Simulation summary

* amorphous Si–La–O–N (32.2 at.% Si, 4 at.% La, 50.4 at.% O and 13.4 at.% N): r2SCAN (remark: a learned potential made the glass) ε(0) 6.73
* amorphous Ti–Nb–Ta–Te–O (10 at.% Ti, 8.2 at.% Nb, 3.5 at.% Ta, 9.7 at.% Te and 68.6 at.% O): r2SCAN (remark: a learned potential made the glass) ε(0) 25.1
* amorphous SiCN:H (43 at.% Si, 21 at.% C, 27 at.% N and 9 at.% H, 2.811 g/cc): r²SCAN+rVV10 (remark: a learned potential made the glass) pressure (−Tr(σ)/3) -6.3 GPa
* amorphous Ti62Ge33Zr5 oxide: r²SCAN with HSE06's shift (remark: a learned potential made the glass) calculated Tauc band gap 4.28 eV, index of refraction (n) for 633 nm light 2.104